Calculated properties

| crystal | symmetry | system | theory | remark | result |
|---|---|---|---|---|---|
| Ru | P63/mmc | ordered alloy with Re on 1 of 16 Ru sites, neutral Ru15Re cell of symmetry P-6m2, in tension along [0001], other stresses relaxed | r²SCAN | not checked against measurements; earlier instabilities weren't tested; the pure host has one before its peak; too small to tell from the k-mesh's error | relative change in theoretical tensile strength σth vs. the pure host -0.5 % |
| interstitial H near the interface of HfO2 on Ge(001) | - | 7.0 Å into the Ge from interface 1, the upper (001) face of Ge against HfO2, bonded to 2 Ge at charge +1, bonded to 1 Ge at charge -1, Fermi level at the VBM of Ge, against H2 molecules | HISS | one site in one model; not checked against measurements | defect formation energy in charge state +1 1.13 eV; defect formation energy in charge state 0 1.83 eV; defect formation energy in charge state -1 2.28 eV |
| 4H-silicon carbide | - | silicon vacancy adjacent to vanadium incorporated on the silicon sublattice, 4H polytype, charge -1, spin 1, on the hexagonal site of Si and the quasi-cubic site of Si, about Cs symmetry, nucleus: C with 3 Si at 1.83 Å, 3.33 Å from the atom with the most spin, mean of 2 alike | HSE06 | - | ¹³C Fermi contact term a 63.0 MHz; dipolar ¹³C hyperfine coupling constant T (A∥ = a_iso + 2T) 21.9 MHz; ∫(ρ↑ − ρ↓) dV over the atom's Voronoi cell 0.502 electrons; s-projected spin magnetization within the atom's PAW sphere 0.026 electrons; p-orbital spin population in the atom's PAW sphere 0.255 electrons |
| F-terminated α-Al2O3(0001) (10.2 F/nm²) | - | ligand transfer F* + HCOOH → HCOO* + HF, which hands HCOO to a top Al atom (originally bonded to 2 O and 2 F), simulation cell with a 1.37 nm² cross-section parallel to the surface | HSE06-D3(BJ)//r²SCAN+rVV10 | not checked against measurements; the starting site has a lower form | reactant adsorption energy before reaction (negative means binding) -1.62 eV; reaction energy from the separated reactants to the separated products -0.35 eV; ΔE_rxn (separated reactants → adsorbed products, before desorption) -1.18 eV; desorption energy of the product molecule 0.83 eV |
| wurtzite gallium nitride | #186 | phosphorus incorporated on the nitrogen sublattice adjacent to iron incorporated on the gallium sublattice, charge 0, spin 5/2, about C3v symmetry, nucleus: Ga with 4 N at 1.96 to 1.97 Å, 5.54 Å from the atom with the most spin | HSE06 | - | ⁶⁹Ga quadrupole coupling constant 5.34 MHz; nuclear quadrupole coupling asymmetry η 0.00; ∫(ρ↑ − ρ↓) dV over the atom's Voronoi cell 0.003 electrons; s-projected spin magnetization within the atom's PAW sphere -0.001 electrons; p-orbital spin population in the atom's PAW sphere -0.001 electrons |
| LaCl3 (10-10) | - | ligand transfer Cl* + Al(CH3)3 → CH3* + AlCl(CH3)2, which hands CH3 to a top La atom (originally bonded to 8 Cl), simulation cell with a 1.96 nm² cross-section parallel to the surface | r²SCAN+rVV10 | - | zero-point energy contribution to the activation energy from the adsorbed state 0.00 eV; zero-point vibrational energy correction to the TS energy, with separated reactants as the zero of energy 0.06 eV; ZPE correction to the adsorption energy before reaction 0.06 eV; zero-point energy correction to the reaction energy, from separated reactants to separated products -0.01 eV |
| bare anatase TiO2(101) | - | one impact of a neutral 25 eV Ar atom, perpendicular incidence, aimed 0.1 Å off the highest Ti atom, path 1.58 Å from O (at the top) and 0.10 Å from Ti (0.9 Å below the top), substrate at 0 K, at maximum force on the projectile | r²SCAN | not checked against measurements; one trajectory, not a mean | PE vs. resting slab + distant projectile 15.55 eV |
| N2TaTi | #141 | bismuth incorporated on the tantalum sublattice, chemically ordered alloy | r²SCAN | - | Bi Bader charge 1.69 e; Bi site moment, m(Bi) 0 μ_B; Ω_rel 13.0 Å3; d_min(Bi-N) 2.30 Å |
| WSi2 (tungsten disilicide) | #139 | diffusion of interstitial iron | PBEsol on r²SCAN geometries | not checked against measurements; a lower path may be missing | migration energy along [001] 3.05 eV; activation energy for migration in three dimensions 3.30 eV |
| zinc-blende ZnS | F-43m | In on Zn's site next to a vacancy of Zn, in the lowest form on its migration path | PBEsol | a rival form or path lies close; not checked against measurements | lowest diagonal component of the elastic dipole tensor in its principal axes, for charge state -1 and a Fermi level at the valence band edge (positive if it swells the crystal) -1.1 eV; intermediate principal value of the elastic dipole tensor (positive = expansive) for charge state -1, Fermi level at the VBM -0.6 eV; largest principal value of the elastic dipole tensor in charge state -1 with the Fermi level at the VBM (positive for lattice expansion) -0.3 eV |
| CH3OH* → CH3O* + H* on Mo(110) precovered with 10.7 O/nm² | - | 1.12 nm² of surface per periodic cell | r²SCAN+rVV10//rev-vdW-DF2 | not checked against measurements; the layer rearranges into a lower form than its reference; the layer has a lower arrangement that the search missed | reaction energy at infinite separation of the adsorbed species -1.39 eV |
| Ni-substituting Co at the [001] symmetric tilt Σ5 (210) grain boundary in CsCl-type NiAl | - | solute concentration at the boundary of 1 atom/0.73 nm² | PBEsol | not checked against measurements | energy change on moving the solute from a substitutional site in bulk NiAl to the most stable segregation site 0.03 eV |
| SiBrCH3 on the Si-terminated (110) surface of Mo5Si3 | - | - | rev-vdW-DF2 | - | q_ads (Bader) -0.15 e; ΔWF on adsorption, 1.01 nm² per adsorbate 0.12 eV; maximum harmonic vibrational wavenumber of the adsorbate 3016 cm-1 |
| O_i in the interfacial region of HfO2 on Si(001) | - | 0.7 Å into the Si from interface 1, the upper (001) face of Si against HfO2, bonded to 2 Si at charge 0, bonded to 1 Hf + 2 Si at charge -2, Fermi level at the VBM of Si, against O2 molecules | HSE06 | one site in one model; not converged with the cell's size; not checked against measurements | defect formation energy in charge state -1 -1.48 eV |
| amorphous SiO2 with 4.1 OH per nm² | - | band of the twist of CH2 bonded to two C (mixed with the twist of CH2 bonded to C and N; the higher in wavenumber of 2 such; one mode per cell) at the reacting site after the step O-H* + SiMe3(NC4H8) → O-SiMe2(NC4H8)* + CH4, 1.5 nm² cell | r²SCAN+rVV10 | such values missed their lab check in r2SCAN+rVV10; one small patch, and a learned potential made the glass; the product may have lower forms | harmonic frequency ω 1197 cm-1 |
| adsorbate-free Ta(110) surface | - | ordered monolayer of the thiol C6HF5S (R-SH → RS* + ½ H2, R = pentafluorophenyl), packing density 3.26 molecules/nm², 2 per supercell | optB88-vdW on rev-vdW-DF2 geometries | this kind of calculation missed its lab check; such changes were mostly too negative; noisy by about 0.05 eV; a ring has leant over, and binds through its carbons | work function shift relative to the uncoated surface 0.56 eV |